hydroxylated monoclinic HfO2(-111), with 2.3 terminal OH and 2.3 bridging OH per nm², inhibitor layer of aniline (bound by aniline + OH* → C6H6N* + H2O), 1.31 nm² cell by HSE06-D3(BJ)//r²SCAN+rVV10 (remark: r2SCAN+rVV10 missed its lab check on layers' densities and losses) -> ΔE per molecule added, θ = 0 → 0.8 nm⁻² -0.04 eV
bare TiN(100), inhibitor layer of pinacolborane (bound by HBpin → HBpin*), 1.78 nm² cell by RPBE//r²SCAN+rVV10 (remark: r2SCAN+rVV10 missed its lab check on layers' densities and losses; its electronic state is in doubt) -> ΔE per molecule added, θ = 0 → 0.6 nm⁻² 0.24 eV
bare Ru(0001), inhibitor layer of (tert-butyl)(dimethylamino)dimethylsilane (bound by SiMe2(tBu)(NMe2) → SiC8H20N* + ½ H2), 1.57 nm² cell by rev-vdW-DF2//r²SCAN+rVV10 (remark: r2SCAN+rVV10 missed its lab check on layers' densities and losses) -> ΔE per molecule added, θ = 0 → 0.6 nm⁻² -1.28 eV
bare cubic TaN(100), distorted, inhibitor layer of bis(dimethylamino)dimethylsilane (bound by SiMe2(NMe2)2 → SiC4H12N* + C2H6N*), 1.54 nm² surface unit cell by RPBE//r²SCAN+rVV10 (remark: r2SCAN+rVV10 missed its lab check on layers' densities and losses; its electronic state is in doubt) -> ΔE per molecule added, θ = 0 → 0.6 nm⁻² -0.14 eV
clean Mo(110) surface, inhibitor layer of benzenethiol (bound by PhSH → C6H5S* + ½ H2), 1.54 nm² surface unit cell by r²SCAN+rVV10 (remark: this method missed its lab check on layers' densities and losses) -> ΔE per molecule added, θ = 0 → 0.7 nm⁻² -4.97 eV
Si0.5Ge0.5(100) with OH on each dimer's Si and H on its Ge, on alternate sides of the row, inhibitor layer of butanethiol (bound by BuSH → C4H9S* + H*, opening a bond of the surface), 1.22 nm² surface unit cell by optB88-vdW//r²SCAN+rVV10 (remark: r2SCAN+rVV10 missed its lab check on layers' densities and losses; this layer may not form) -> ΔE per molecule added, θ = 0 → 0.8 nm⁻² -0.99 eV
clean Ir(111) surface, inhibitor layer of butanethiol (bound by BuSH → C4H9S* + ½ H2), 1.59 nm² surface unit cell by rev-vdW-DF2//r²SCAN+rVV10 (remark: r2SCAN+rVV10 missed its lab check on layers' densities and losses) -> ΔE per molecule added, θ = 0 → 0.6 nm⁻² -2.02 eV
clean W(110) surface, inhibitor layer of 1,2-ethanedithiol (bound by ethanedithiol → C2H5S2* + ½ H2), 1.48 nm² surface unit cell by rev-vdW-DF2//r²SCAN+rVV10 (remark: r2SCAN+rVV10 missed its lab check on layers' densities and losses) -> ΔE per molecule added, θ = 0 → 0.7 nm⁻² -3.56 eV